Calculated properties

compound  symmetry  case  theory  shortest S-V distance [Å]  shortest S-Si distance [Å]  distance of S from the nearest ideal Si site (a vacated one) [Å]
VSi2  P6222  S at a vacancy trap on the Si sublattice, S next to 5 V and 7 Si  r2SCAN meta-GGA  2.42  2.53  0.06